rocksalt-structured Al0.67Sc0.33N with substitutional In at a cation fraction of 16.7% (0 GPa, Al24Sc16In8N48 quasirandom supercell, single configuration) was studied in r2SCAN (remark: not checked against measurements), where its lattice parameter a equals 4.330 Å.